DFT results

We ran r²SCAN+rVV10 on a substrate-free HfO₂ film with a thickness of 8 cation layers, cut parallel to the (011) plane of the polar Pca21 crystal (polar axis c, with 1 H2O taken up on each face per 37 Å² cell) (remark: not checked against measurements) and found that its mean bond length of O bound to 3 cations (at the polarization's positive face) is 2.11 Å, its mean Bader charge of O bound to 3 cations (at the polarization's positive face) is -1.31 e, its mean bond length of OH bound to 1 cation (at the polarization's positive face) is 2.01 Å, its mean Bader charge of OH bound to 1 cation (at the polarization's positive face) is -0.67 e, its mean bond length of OH bound to 2 cations (at the polarization's positive face) is 2.18 Å and its mean Bader charge of OH bound to 2 cations (at the polarization's positive face) is -0.70 e.

We ran r²SCAN+rVV10 on a T-phase (P42/nmc) Hf₀.₅Zr₀.₅O₂ (101) film with 5 layers of metal ions and vacuum on both sides (indexed on a 3.6 × 3.6 × 5.2 Å cell, Hf and Zr in alternate planes, in-plane lattice relaxed, with areas as cut, bare) (remark: not checked against measurements) and found that its mean bond length of O bound to 3 cations (at the face with the higher vacuum level) is 2.18 Å, its mean Bader charge of O bound to 3 cations (at the face with the higher vacuum level) is -1.34 e, its mean bond length of O bound to 4 cations (at the face with the higher vacuum level) is 2.19 Å and its mean Bader charge of O bound to 4 cations (at the face with the higher vacuum level) is -1.34 e.

We ran r²SCAN+rVV10 on a substrate-free ZrO₂ film with a thickness of 8 cation layers, cut parallel to the (011) plane of the polar Pca21 crystal (polar axis c, at -3% biaxial strain, with 1 × (OH⁻ added on the positive face and H⁺ added on the negative face) per 36 Å² cell) (remark: not checked against measurements; it may have no barrier to the lower form; only metastable) and found that its mean bond length of O bound to 3 cations (at the polarization's negative face) is 2.13 Å, its mean Bader charge of O bound to 3 cations (at the polarization's negative face) is -1.32 e, its mean bond length of OH bound to 2 cations (at the polarization's negative face) is 2.26 Å and its mean Bader charge of OH bound to 2 cations (at the polarization's negative face) is -0.72 e.